## Zn/O co-substituted wurtzite AlN (4.17% of cation sites Zn, 4.17% of anion sites O), no applied stress, one quasirandom Al46Zn2N46O2 supercell, single-domain homogeneous reversal by way of the h-BN-type structure
r²SCAN+rVV10 results
remark: not checked against measurements
switching barrier: 224.8 meV per formula unit
energy of the reversed state relative to the start, with the dopants left in place: -0.8 meV per formula unit

## Ir(acac)(CO)2 on the Ir(211) surface with a preadsorbed Si coverage of 2.2 nm⁻², 1.82 nm² cell, acac: acetylacetonate
r²SCAN+rVV10//rev-vdW-DF2 results
remark: the same calculation in rev-vdW-DF2 missed its lab check on clean surfaces; it binds differently on the clean surface
change in adsorption energy from the clean surface (positive if weaker): 1.06 eV

## α-cristobalite SiO2(101) surface with 4.9 single silanol groups/nm², reaction O-Sc(C5H5)2* + H2O → O-Sc(C5H5)(OH)* + CpH (co-reactant's ligand exchange; following O-H* + ScCp3 → O-Sc(C5H5)2* + CpH; the grafted Sc is bonded to one O and one OH of the surface), 1.63 nm² surface cell
RPBE//r²SCAN+rVV10 results
remark: not checked against measurements
reaction energy (from the separated reactants to the separated products): -0.38 eV
reaction energy (from the separated reactants to the separated products, at the best site found): -1.30 eV
reaction energy (from the separated reactants to the adsorbed products, before desorption): -0.36 eV
desorption energy of the gaseous product: -0.03 eV

## TaN in P-6m2, cleavage through a sheet of P on N sites in the (10-10) plane, WC-type structure, 2.95 P per nm² or 1 per 4 primitive cells of the plane, neutral cell, cut between atomic planes 1.70 Å apart, with N outermost on one side and Ta on the other
DFT-r2SCAN results
remark: not checked against measurements; r2SCAN probably overstates the clean faces' magnetism; the clean faces are a reconstruction, which may need heat to form
change in the relaxed work of separation per P atom (its segregation energy from the crystal to the new surface, negative if it embrittles): -2.14 eV
relative change in the relaxed work of separation (from the pure crystal's): -24.3 %
relaxed work of separation (both faces together): 3.16 J/m²

## a 6-atom Zn cluster on bare tetragonal W2N(001), of the β-Mo2N type, lowest heaped or upright form
DFT-PBEsol results
remark: the surface is metastable, as it has a lower form
shortest Zn-Zn distance within the cluster: 2.50 Å
shortest distance to a surface N atom: 2.16 Å
net Bader charge on the cluster: -0.31 e
net Hirshfeld spin moment on the cluster: 0.0 μB
adhesion energy against the free cluster frozen in this shape (positive if bound): 9.70 eV

## Sb on W's site in amorphous W64B20N16, mean over sites
RPBE on r²SCAN geometries results
remark: not checked against measurements; a learned potential made the glass
substitution energy (against bulk Sb and bulk W): 2.74 eV

## normal spinel MgAl2O4, point defect Re(Al)
DFT-HSE06 results
distance from the Re atom to its nearest neighbour, O (charge +3): 1.85 Å
displacement of the Re atom from the lattice site (charge +3): 0.00 Å
distance from the Re atom to its nearest neighbour, O (charge +2): 1.94 Å
displacement of the Re atom from the lattice site (charge +2): 0.00 Å
distance from the Re atom to its nearest neighbour, O (charge +1): 2.01 Å
displacement of the Re atom from the lattice site (charge +1): 0.00 Å

## atomic H adsorbed on Si-terminated tetragonal WSi2(112) precovered with 14.5 O per nm², 1.24 nm² cell
r²SCAN+rVV10//rev-vdW-DF2 results
remark: the same calculation in rev-vdW-DF2 missed its lab check on clean surfaces; the surface itself rearranges; the layer rearranges into a lower form than its reference; may include a further rebuilding of the surface
formation energy (against H2(g)): -0.66 eV
change in adsorption energy from the clean surface (positive if weaker): 0.03 eV

## amorphous In-Ga oxide (In:Ga = 1:5), O atom (neighbours Ga at 1.86 Å (which has 5 O), Ga at 1.89 Å (5 O), In at 2.11 Å (6 O)), defect-free, quenched sample 4
HSE06 ΔSCF on r²SCAN geometries results
remark: not checked against measurements; a learned potential made the glass
core-level O 1s binding-energy shift (relative to its element's mean in the defect-free film): -0.57 eV

## MgO(111) covered with bridging OH at 13.1 per square nanometre, band of the O-H stretch of OH bonded to three Mg (2 modes per cell) at the reacting site after the step O-H* + Hf(NMe2)4 → O-Hf(NMe2)3* + HNMe2, 0.9 nm² supercell
r²SCAN+rVV10 results
remark: not checked against measurements; the product may have lower forms
infrared intensity (per cell, field normal to the surface): 5.8 km/mol

## Ni in Fm-3m, open step along [11-2] on the (111) surface, unreconstructed, one layer high, from the vicinal (465) surface with terraces 12.2 Å wide, for the Ni atom with 10 neighbours within 2.94 Å
DFT-PBEsol results
outward displacement from the bulk site (normal to the vicinal surface): 0.04 Å
mean change in its bond lengths from the bulk: -0.1 %
centre of its occupied d states (relative to the Fermi level): -1.90 eV
atomic magnetic moment: 0.66 μB

## wurtzite GaN, Mg(Ga)–V(Ga) center, net magnetization 2 μB (q = 0), 3 μB (q = -1), metastable geometry for q = 0
DFT-r2SCAN results
remark: may be a broken-symmetry spin state; the spin is unsure; this method missed its lab check
transition level above valence band (0/-1): 0.42 eV
transition level below conduction band (0/-1): 1.94 eV

## gaseous GeF(hmds), name: (bis(trimethylsilyl)amido)fluorogermanium
PBE0-D3(BJ)//ωB97X-D3(BJ) results
remark: not checked against measurements
vertical ionization energy: 8.85 eV
adiabatic ionization energy: 8.19 eV
vertical electron affinity: 0.28 eV
adiabatic electron affinity: 0.72 eV
anion vertical detachment energy: 1.26 eV

## initially bare Si(111), with adatoms and rest atoms (2×2), after adsorbing 5.2 Cl per nm², removal of one surface atom as SiCl(g), 1.53 nm² cell
rev-vdW-DF2//r²SCAN+rVV10 results
remark: not checked against measurements; a rebuilt layer, which a real surface needn't reach; an upper bound
removal energy (at the easiest site found, with any ligands taken from the surface): 3.70 eV

## amorphous 3:1:2 indium-gallium-zinc oxide, Zn atom (neighbours O at 1.96, 1.98 and 2.00 Å; H at 1.64 Å; nearest metal Zn at 3.05 Å; 1.64 Å from the defect) at interstitial H (charge -1; as H on metal; nearest metals Zn at 1.6 Å, Zn at 1.8 Å, Zn at 3.0 Å, Zn at 3.6 Å and Ga at 3.7 Å)
LAK ΔSCF on r²SCAN geometries results
remark: not checked against measurements; a learned potential made the glass; usually not the lowest form at this charge; includes a lasting rearrangement of the glass; without the cell's charged background, about 0.2 eV higher per unit of positive charge
core-level Zn 2p binding-energy shift (relative to its element's mean in the defect-free film): 0.00 eV

## interstitial Cu inside the layer in free-standing monolayer 2H-MoSe2
DFT-HSE06 results
remark: the same atoms are lower as another defect; not checked against measurements
formation energy when neutral (from fcc Cu): 4.95 eV

## adsorbate-free Mo(110), C atom (in C2H6N; bonded to 3 H and N; one of 2 alike) of reacted Ta(NMe2)5 (split into C8H24N4Ta (on Mo) and C2H6N (on Mo)), adsorbate coverage of 0.89 per nm²
PBEsol ΔSCF on r²SCAN+rVV10 geometries results
remark: not checked against measurements; other products may be lower
core-level C 1s binding-energy shift (relative to C bonded to 3 H and N in gaseous Ta(NMe2)5, after adding the adsorbate-free surface's work function): -0.57 eV

## (101) surface of rutile (P42/mnm) GeO2, Δμ_H2O = -1.0 eV relative to a free H2O molecule at 0 K, lowest-energy termination found
r²SCAN+rVV10 results
remark: not checked against measurements
water coverage: 10.8 H2O per nm²

## Ta4N5 in I4/m, #87
RPBE on rescaled r²SCAN geometries results
formation energy: -0.89 eV per atom

## single Ga atom adsorbed on clean GaAs(110)
r²SCAN+rVV10 results
remark: this method missed its lab check on barriers
hopping diffusion barrier in the easiest direction: 0.144 eV
hopping diffusion barrier in the second easiest direction: 0.590 eV

## Rh_W in W(110) (site depth 4.4 Å)
BEEF-vdW on rescaled rev-vdW-DF2 geometries results
remark: the same calculation in rev-vdW-DF2 missed its lab check on pure metals
substitution energy (Rh taken from solid Rh, W returned to solid W): 0.85 eV

## the aqueous equilibrium [Ce(C2HO4)(H2O)7]²⁺ ⇌ [Ce(C2O4)(H2O)7]⁺ + H⁺, ligand, in any protonation state: oxalate
ωB97M-V/SMD//B3LYP-D4 with no outer waters and a literature proton hydration energy results
remark: this method missed its lab check; the method's mean absolute error on like measurements is 4.1 log units
pKa at 25 °C: -2.1
standard Gibbs energy of reaction at 25 °C: -12.2 kJ/mol

## tetragonal (P42/nmc) HfO2 with N on 1.56% and F on 1.56% of the anion sites, no applied stress or strain, modeled with a Hf32O62NF cell
HSE06 on r²SCAN+rVV10 geometries results
remark: the same calculation in r2SCAN+rVV10 missed its lab check
energy relative to the polar Pca21 phase: 81.5 meV per formula unit

## amorphous 3:1:1 indium-gallium-zinc oxide, In atom (neighbours O at 2.08, 2.12, 2.14, 2.15 and 2.22 Å; nearest metal Zn at 3.27 Å; 2.44 Å from the defect) at an O vacancy (charge +2; the missing O was bonded to 3 In; nearest metals In at 2.4 Å, In at 2.5 Å, In at 3.0 Å, Zn at 3.1 Å and In at 3.2 Å)
LAK on r²SCAN geometries results
remark: such values missed their lab check, which had only other elements; a learned potential made the glass
quadrupole coupling C_Q of ¹¹⁵In: 264 MHz
field-gradient asymmetry η: 0.62